At the r²SCAN+U level, CaNi2O4 (Pnma) shows a states at the Fermi level of 0.28 per eV per atom.
At the r²SCAN level, TiMo5Si2 (P-4m2) shows a mean Bader basin volume (Ti) of 9.4 Å³, a mean Bader basin volume (Mo) of 15.3 Å³ and a mean Bader basin volume (Si) of 15.4 Å³.
At the r²SCAN+U level, LiCoRhF₆ (No. 102) shows a volume of 11.2 Å³ per atom.
At the r²SCAN level, RhPdPt₆ (No. 123) shows an interband ε2 (0.5 eV) of 181, an interband ε2 (0.75 eV) of 95, an interband ε2 (1 eV) of 57, an interband ε2 (1.25 eV) of 41, an interband ε2 (1.5 eV) of 33 and an interband ε2 (2 eV) of 24.
According to r²SCAN, VNi₄P₁₆ (No. 15) (remark: metallic, and in good metals electrons carry most of the heat) has a bulk over shear modulus of 1.38, a longitudinal sound speed of 7.68 km/s, a transverse sound speed of 4.67 km/s, a mean sound speed of 5.15 km/s, a Debye temperature of 633 K and a minimum lattice thermal conductivity of 1.6 W/(m K).
At the r²SCAN level, Mn₆Rh₅Pt (No. 71) shows a sizes of spin moments (with spin-orbit coupling, Mn) of 3.92 μB and a sizes of spin moments (with spin-orbit coupling, Pt) of 0.42 μB.
At the r²SCAN level, YZnGa (No. 186) (remark: metallic, and in good metals electrons carry most of the heat) shows a bulk over shear modulus of 1.26, a longitudinal sound speed of 5.17 km/s, a transverse sound speed of 3.21 km/s, a mean sound speed of 3.54 km/s, a Debye temperature of 389 K and a minimum lattice thermal conductivity of 0.88 W/(m K).
At the r²SCAN level, ZrCuAg (No. 187) shows a unscreened plasma energy of free electrons of 4.99 eV, a least unscreened plasma energy over polarisations of 4.60 eV, a lowest plasmon of 12.28 eV, a plasmonic quality −ε1/ε2 at 633 nm of 0.38, a sunlight absorbed by an opaque piece of 37 % and a daylight through a 10 nm film of 18 %.
At the r²SCAN level, Mg₆IrGa₂ (No. 189) shows a plasma frequency of 4.91 eV, a rms Fermi velocity of 8.15 ×10⁵ m/s, a resistivity times mean free path of 17.5 ×10⁻¹⁶ Ω m², a lowest plasma frequency of 4.60 eV, a highest plasma frequency of 5.49 eV and a resistivity times mean free path along best axis of 15.1 ×10⁻¹⁶ Ω m².
At the r²SCAN+rVV10 level, C₁₀H₁₁Cl₅N₂Re (No. 11) shows a nearest neighbours (N–H) of 1.02 Å, a nearest neighbours (H–C) of 1.08 Å, a nearest neighbours (N–C) of 1.34 Å, a nearest neighbours (N–Re) of 2.14 Å and a nearest neighbours (Re–Cl) of 2.35 Å.
At the r²SCAN shifted to the HSE06 gap level, K3WO3F3 (R3) shows a refractive index at long wavelengths of 1.61, an electronic permittivity of 2.60, a refractive index at 589 nm of 1.63, a birefringence at long wavelengths of 0.111, a birefringence at 589 nm of 0.122 and a Abbe number of 44.
According to r²SCAN+rVV10, ZrP₂Se₇ (No. 70) has an electron mass (along c) of 0.74 m_e, an electron mass (along b) of 1.8 m_e and an electron mass (along a) of 3.6 m_e.
According to r²SCAN, Sr₂Cu₃AgSn₄ (No. 115) has an interband ε2 (0.5 eV) of 51, an interband ε2 (0.75 eV) of 31, an interband ε2 (1 eV) of 18, an interband ε2 (1.25 eV) of 24, an interband ε2 (1.5 eV) of 15 and an interband ε2 (2 eV) of 7.3.
At the r²SCAN level, Zr₅Pb₃Sb (No. 193) shows an electrons per atom (filled shells, Sb 5s) of 1.5, a band centre from the Fermi level (filled shells, Sb 5s) of -10.52 eV, an electrons per atom (filled shells, Sb 5p) of 3.5 and a band centre from the Fermi level (filled shells, Sb 5p) of -3.91 eV.
According to r²SCAN, fluorite-type erbium dihydride has an interband ε2 (3 eV) of 7.2 and an interband ε2 (5 eV) of 4.5.
At the HSE level, Ca₆As₂N (No. 14) shows a theoretical gap of one spin of 0.61 eV.